{"compound": "V_O near the a-SiO2/a-InGaZnO4 interface, model 2", "system": "distance from interface 1 into the amorphous InGaZnO4: 0.5 Å", "method": "HISS", "remark": "one site in one model; one charge is only metastable; the glass itself may hold the carrier; includes a wider rearrangement of the stack; a lower structure may be missing; the same calculation in HSE06 missed its lab check", "ε(+2/+1) − E_VBM, a-InGaZnO4 [eV]": 3.72}
{"compound": "O vacancy with added NH near the interface of amorphous Al2O3 on amorphous InGaZnO4", "system": "distance from interface 2 into the amorphous Al2O3: 0.4 Å", "method": "HISS", "remark": "one site in one model; a metastable level in HSE06; the passivant doesn't stay bonded at the defect; the same calculation in HSE06 missed its lab check", "ε(+2/+1) − E_VBM, a-InGaZnO4 [eV]": 2.17, "ε(+1/0) − E_VBM, a-InGaZnO4 [eV]": 1.88}